Within WC, ordered Si0.5Ge0.25Sn0.25 in P3m1 is found to have a density of states within about 0.2 eV of the Fermi level of 0.109 states/eV per atom.

Within revPBE, a 2D form of VS2 (vanadium(IV) sulfide) (remark: doubtful) is found to have a density of states within about 0.2 eV of the Fermi level of 0.463 states/eV per atom and a largest spin moment on one atom of 0.672 μB.

PbGe (lead germanide) in P3m1 (lattice parameters set to SnGe values) was studied in DFT-PBEsol, where its density of states within about 0.2 eV of the Fermi level equals 0.303 states/eV per atom.

Within DFT-PBEsol, VMoS5 in I4mm is found to have a density of states within about 0.2 eV of the Fermi level of 0.634 states/eV per atom.

Ga4NPAs2 in Pmm2 was studied in DFT (LDA), where its density of states within about 0.2 eV of the Fermi level equals 0.216 states/eV per atom.

Within r2SCAN+rVV10, VTa2NbN4 in P3m1 (at 1.5 GPa) is found to have a density of states within about 0.2 eV of the Fermi level of 0.307 states/eV per atom.

Cr3NiAs4 (chromium nickel arsenide) in P-3m1 was studied in LAK, where its density of states within about 0.2 eV of the Fermi level equals 0.264 states/eV per atom, its spin polarisation near the Fermi level equals 73.32 % and its largest spin moment on one atom equals 3.343 μB.

Within DFT-PBEsol, Ti3NiSi4 in Pm is found to have a density of states within about 0.2 eV of the Fermi level of 0.478 states/eV per atom.